| crystal | system | theory | max. MoCl5 restoring force [eV/Å] | Δz(MoCl5) at peak force [angstrom] | polar emission angle of MoCl5 on clearing the surface [deg] | tangential translational energy of the MoCl5 fragment as it breaks free of the surface [eV] | KE_rot + KE_vib of MoCl5 as it clears the surface [eV] | kinetic energy in the slab upon escape of the MoCl5 species [eV] |
|---|---|---|---|---|---|---|---|---|
| monolayer MoS2 decorated with Cl at 8.6 per nm² | recoil ejection of MoCl5 from the surface, T = 0 K, supercell area 1.40 nm², one trajectory following a 1.24 eV outward normal recoil of the whole MoCl5 species, with its Mo atom 1.66 Å deeper than the topmost atom and 1 Mo–S bond to the surface | r²SCAN molecular dynamics | 1.10 | 0.470 | 8 | 0.00 | 0.10 | 0.13 |